infinite-layer CuCaO2 ((110) biaxial strain, ε_∥ = +1.6%, ε_⊥ = 0) was studied in r²SCAN, where its computed band gap E_g equals 0.0 eV. Experiment gives unstrained CuCaO2 (P4/mmm) a band gap of 1.5 eV.